Relaxed structures from a DFT study of an ordered monolayer of the phosphonic acid C12H24F3O3P (R-PO(OH)2 → RPO3H* + H*, R = 12,12,12-trifluorododecyl, H* on a surface anion) on bare wurtzite ZnO(10-10)

They can include metastable forms, forms that only their symmetry keeps from distorting, and reference structures, such as a clean host or a free molecule. Many lattices were held, and may come from another functional. Learned potentials proposed many of the starting structures, and made any amorphous part.

A slab (24 C, 6 F, 48 H, 46 O, 2 P and 40 Zn atoms), relaxed in rev-vdW-DF2 with the first 40 atoms held:
166
Lattice="3.2257 10.3924 0 -6.4513 5.1962 0 0 0 48" pbc="T T F"
O -1.615 1.972 1
O -4.84 7.168 1
O -1.615 7.168 1
O 1.611 7.168 1
O -1.615 12.364 1
Zn -4.844 5.359 1.344
Zn -1.618 5.359 1.344
Zn 1.607 5.359 1.344
Zn -1.618 10.555 1.344
Zn 1.607 10.555 1.344
Zn -0.001 2.578 1.815
Zn -3.227 7.774 1.815
Zn -0.001 7.774 1.815
Zn -3.227 12.97 1.815
Zn -0.001 12.97 1.815
O -3.231 4.541 1.964
O -0.005 4.541 1.964
O -3.231 9.737 1.964
O -0.005 9.737 1.964
O -3.231 14.933 1.964
O 0.003 1.941 3.765
O -3.223 7.137 3.765
O 0.003 7.137 3.765
O -3.223 12.333 3.765
O 0.003 12.333 3.765
Zn -3.227 5.179 3.878
Zn -0.001 5.179 3.878
Zn -3.227 10.376 3.878
Zn -0.001 10.376 3.878
Zn -3.227 15.572 3.878
Zn -1.61 2.556 4.675
Zn -4.836 7.752 4.675
Zn -1.61 7.752 4.675
Zn 1.616 7.752 4.675
Zn -1.61 12.948 4.675
O -4.839 4.53 4.758
O -1.613 4.53 4.758
O -4.839 9.726 4.758
O -1.613 9.726 4.758
O 1.612 9.726 4.758
O -1.612 1.938 6.579
Zn -1.634 5.183 6.639
O -4.808 7.134 6.596
O 1.596 7.139 6.586
O -1.632 7.159 6.596
Zn -4.829 10.355 6.649
O -1.618 12.341 6.618
Zn -4.826 5.148 6.657
Zn -1.634 10.348 6.661
Zn 1.614 10.349 6.65
Zn 0.012 2.549 7.525
O -3.212 4.533 7.635
O -0.014 4.535 7.569
Zn -3.22 7.757 7.627
Zn -0.015 7.762 7.567
O 0 9.751 7.603
Zn -3.26 12.92 7.571
Zn 0.025 12.937 7.562
O -3.226 14.908 7.595
O -3.246 9.749 7.652
O -0.01 1.967 9.402
Zn -0.011 5.182 9.408
O -0.004 7.135 9.432
Zn -6.377 5.195 9.465
Zn -3.29 5.177 9.533
O -3.198 7.145 9.531
Zn -0.106 10.315 9.507
O -3.289 12.301 9.507
O 0.032 12.312 9.491
Zn -3.175 10.302 9.594
Zn -1.629 13.065 10.126
O -4.855 4.516 10.443
O -4.892 9.679 10.429
O 1.627 9.737 10.384
Zn -1.586 2.474 10.5
O -1.611 4.48 10.453
Zn -4.844 7.646 10.462
Zn 1.568 7.715 10.499
O -1.612 9.7 10.495
Zn -1.579 7.791 10.577
H -1.549 5.015 11.3
H 1.662 10.189 11.269
H 1.337 4.721 11.404
O -1.269 1.432 12.131
O -1.282 6.614 12.121
O -5.191 7.157 12.284
O 1.143 7.472 12.359
O 0.576 5.022 12.767
P 0.079 6.48 12.886
P -0.045 1.726 13.049
H 0.023 3.852 13.532
H -2.762 15.07 13.474
O -0.351 2.977 13.959
C -6.254 5.518 14.142
H -4.019 11.043 14.357
H -3.817 4.152 14.643
C -0.211 6.871 14.632
H 2.469 10.456 14.633
H -4.425 6.536 14.745
H -0.065 7.96 14.734
H -1.277 6.668 14.833
C -5.129 5.792 15.16
H -1.718 10.191 15.192
C -4.264 11.386 15.379
H -3.942 12.444 15.438
C -4.328 4.547 15.543
H 0.388 5.021 15.577
C 0.677 6.087 15.611
H -1.784 14.138 15.889
H -1.73 3.518 15.975
H -5.568 6.251 16.063
H 0.642 9.421 16.249
C -1.973 10.552 16.208
H -2.727 5.76 16.338
H -3.852 9.493 16.328
H -1.6 11.594 16.257
C -3.491 10.54 16.392
C -3.296 4.853 16.628
H 0.446 6.433 16.635
C -2.307 3.72 16.897
H -2.858 2.785 17.117
H -1.567 8.643 17.137
H 0.346 3.016 17.186
C 0.269 9.785 17.226
C -1.258 9.701 17.26
H 0.583 10.845 17.296
H -3.715 13.672 17.306
H -3.735 10.879 17.419
H -3.823 5.128 17.562
H -0.936 5.046 17.915
C -1.349 4.027 18.049
C -0.191 3.038 18.155
H -0.593 2.017 18.309
H -3.946 7.671 18.293
C 2.445 8.933 18.271
H -1.608 9.999 18.268
H 2.859 9.961 18.261
H -1.68 12.576 18.284
H 0.528 7.955 18.355
C 0.922 8.991 18.359
H -1.904 4.045 19.005
H -4.596 3.737 19.086
H 1.154 4.412 19.15
C -1.873 13.154 19.204
C 0.801 3.369 19.271
H -1.698 7.166 19.295
C -4.446 7.625 19.281
H 0.621 9.426 19.329
H -4.799 6.581 19.396
C -3.376 13.336 19.419
H -3.859 12.346 19.496
F 0.148 12.187 20.017
H 0.288 3.334 20.251
H -2.503 5.959 20.32
C -2.205 7.019 20.264
H -3.102 8.989 20.298
C -1.17 12.44 20.328
C -3.424 7.936 20.376
H -3.563 13.851 20.378
F -1.736 11.228 20.617
F -0.062 6.44 21.123
C -1.169 7.228 21.338
H -3.891 7.82 21.369
F -0.721 8.52 21.396
F -1.167 13.165 21.485
F -1.639 6.916 22.582

A slab (24 C, 6 F, 48 H, 46 O, 2 P and 40 Zn atoms), relaxed in rev-vdW-DF2 with the first 40 atoms held:
166
Lattice="-12.9026 5.1962 0 -3.2257 -5.1962 0 0 0 48" pbc="T T F"
O -8.066 -3.225 1
O -4.84 -3.225 1
O -14.517 1.971 1
O -11.291 1.972 1
O -8.066 1.972 1
Zn -14.521 0.163 1.344
Zn -11.295 0.163 1.344
Zn -8.07 0.163 1.344
Zn -4.844 0.163 1.344
Zn -1.618 0.163 1.344
Zn -6.453 -2.618 1.815
Zn -3.227 -2.618 1.815
Zn -12.904 2.578 1.815
Zn -9.678 2.578 1.815
Zn -6.453 2.578 1.815
O -12.908 -0.656 1.964
O -9.682 -0.656 1.964
O -6.457 -0.656 1.964
O -3.231 -0.656 1.964
O -12.908 4.541 1.964
O -6.449 -3.256 3.765
O -3.223 -3.256 3.765
O -12.9 1.941 3.765
O -9.674 1.941 3.765
O -6.449 1.941 3.765
Zn -12.903 -0.017 3.878
Zn -9.678 -0.017 3.878
Zn -6.452 -0.017 3.878
Zn -3.227 -0.017 3.878
Zn -12.903 5.179 3.878
Zn -8.061 -2.64 4.675
Zn -4.836 -2.64 4.675
Zn -14.513 2.556 4.675
Zn -11.287 2.556 4.675
Zn -8.061 2.556 4.675
O -11.29 -0.666 4.758
O -8.065 -0.666 4.758
O -4.839 -0.666 4.758
O -1.613 -0.666 4.758
O -11.29 4.53 4.758
O -4.882 -3.262 6.585
O -8.064 -3.231 6.602
Zn -11.265 -0.038 6.65
Zn -4.871 -0.011 6.644
Zn -1.613 -0.049 6.646
O -14.511 1.946 6.61
O -11.267 1.949 6.582
O -8.022 1.951 6.594
Zn -14.531 -0.045 6.659
Zn -8.044 -0.032 6.656
Zn -3.267 -2.687 7.528
O -3.245 -0.703 7.547
Zn -9.645 2.57 7.544
Zn -6.469 -2.581 7.582
O -9.659 -0.672 7.597
O -12.894 -0.636 7.578
Zn -12.861 2.547 7.553
Zn -6.434 2.532 7.646
O -12.924 4.538 7.64
O -6.443 -0.599 7.691
Zn -3.265 0.021 9.347
O -6.478 -3.234 9.444
O -9.626 1.974 9.408
O -3.294 -3.302 9.456
Zn -12.978 -0.08 9.484
Zn -9.566 0 9.453
O -12.841 1.924 9.479
Zn -6.53 -0.005 9.64
O -6.407 1.978 9.574
Zn -12.861 5.1 9.588
Zn -14.522 2.542 10.086
O -11.26 -0.631 10.348
O -4.808 -0.701 10.403
O -1.688 -0.743 10.393
Zn -4.878 -2.708 10.489
Zn -11.212 2.6 10.494
Zn -8.049 2.551 10.481
O -11.281 4.514 10.466
Zn -8.03 -2.581 10.61
O -8.105 -0.625 10.571
H -11.24 -0.15 11.222
H -2.139 -0.498 11.349
H -4.457 -0.449 11.323
H -8.596 -0.323 12.104
O -10.962 1.424 12.067
O -5.027 -3.21 12.324
O -3.121 -0.195 12.32
O -8.572 2.37 12.324
O -7.615 -3.19 12.401
P -6.315 -3.918 12.825
P -9.638 1.423 12.888
O -9.084 -0.053 12.975
H -9.969 4.011 13.781
H -11.604 3.4 14.063
H -6.185 -1.017 14.206
C -10.582 3.42 14.485
C -6.23 -3.979 14.628
C -10.021 1.986 14.551
H -2.44 0.296 14.859
H -13.618 0.885 14.917
H -4.558 -2.65 14.978
H -4.037 1.057 14.977
H -10.729 1.283 15.024
H -9.08 1.961 15.125
C -6.346 -1.453 15.211
H -6.327 1.348 15.199
C -5.596 -2.781 15.337
H -7.437 -1.62 15.294
H -15.272 0.482 15.392
C -14.217 0.411 15.72
C -10.583 4.136 15.836
H -13.777 3.125 16.062
C -6.5 0.92 16.206
H -9.704 -1.481 16.263
H -12.79 -1.115 16.267
C -5.886 -0.476 16.295
H -4.782 -0.398 16.266
H -7.599 0.832 16.315
H -5.527 -3.041 16.41
H -11.255 3.614 16.545
H -2.527 -2.4 16.601
C -14.367 2.683 16.891
C -14.023 1.197 17.017
H -8.089 -3.221 17.152
C -9.828 -1.94 17.264
H -6.119 -0.907 17.288
H -0.925 0.211 17.256
H -12.968 1.098 17.342
C -5.959 1.869 17.277
H -10.92 -2.047 17.42
H -9.816 0.864 17.409
H -2.584 -0.116 17.783
H -14.63 0.745 17.825
C -1.523 -0.239 18.073
C -1.199 -1.729 18.177
H -8.175 -0.873 18.166
C -9.258 -1.011 18.337
H -6.102 1.413 18.275
C -9.945 0.353 18.383
H -4.34 -2.697 18.502
H -11.034 0.207 18.515
H -13.038 3.347 18.462
H -9.997 3.136 18.556
H -5.975 -3.143 19.026
H -1.786 -2.174 19.004
C -4.907 -3.207 19.301
H -9.351 -1.497 19.326
C -4.49 -4.676 19.375
H -8.342 1.424 19.385
C -9.427 1.257 19.505
C -10.162 2.599 19.505
H -3.417 -4.747 19.639
F -4.411 -0.323 19.619
H -11.249 2.442 19.611
H -1.818 0.028 20.197
F -6.422 -0.864 20.319
F -13.63 -0.45 20.503
H -9.568 0.755 20.477
C -4.683 -2.478 20.628
F -11.64 -1.378 20.601
C -5.089 -1.029 20.588
C -9.757 3.535 20.611
H -3.62 -2.507 20.921
H -5.262 -2.951 21.438
F -4.842 -0.39 21.772
F -10.045 3.044 21.851
